Formula & System & Theory & Remark & Result \\
\hline
vacant O site in amorphous In–Ge oxide (In:Ge = 5:1) & averaged across sites & r2SCAN + transition-state theory & a learned potential made the glass; not checked against measurements; leaves out hops that are too fast for the theory, which lowers the mean & log10 of the lowest-barrier hop's rate per second (charge +2, the vacancy moves, at 100 °C) 4.4; log10 of the lowest-barrier hop's rate per second (charge +2, the vacancy moves, at 250 °C) 6.8; log10 of the lowest-barrier hop's rate per second (charge +2, the vacancy moves, at 400 °C) 8.1 \\
Mo(110)-(2×1)-O surface (0.5 ML, threefold hollow sites) & reaction Si2Cl6 → SiCl3* + SiCl3* (dissociative adsorption; SiCl3 = trichlorosilyl), 1.12 nm² supercell & rev-vdW-DF2//r2SCAN+rVV10 & not checked against measurements & adsorption energy before reaction (negative if bound) -0.61 eV; reaction energy (from the separated reactants to the product, at the best site found) -1.95 eV \\